First-principles data

an unsupported 6-cation-layer Hf0.5Zr0.5O2 (101) slab cleaved from the tetragonal P42/nmc phase (indexed on a 3.6 × 3.6 × 5.2 Å cell, Hf and Zr in alternate planes, 1×2 cell, bare, doped with 2 La for Hf and 1 O vacancy per 90 Å² cell, dopants in the second cation layer at the face with the lower vacuum level before doping) was studied in one-shot HSE06 on r2SCAN+rVV10 orbitals and geometries (remark: the same calculation in r2SCAN+rVV10 missed its lab check; the doped film is only metastable with the dopants in the middle), where its segregation energy E_seg relative to the centre of the film (negative if favourable) equals -0.546 eV per La.
an m-ZrO2 (001) slab in vacuum (P21/c, 6 cation layers) (2×1 cell, bare, doped with 2 La for Zr and 1 O vacancy per 54 Å² cell, dopants in the outermost cation layer) was studied in one-shot HSE06 on r2SCAN+rVV10 orbitals and geometries (remark: the same calculation in r2SCAN+rVV10 missed its lab check; includes a lasting rearrangement of the host; the doped film is only metastable with the dopants in the middle), where its segregation energy E_seg relative to the centre of the film (negative if favourable) equals -1.032 eV per La.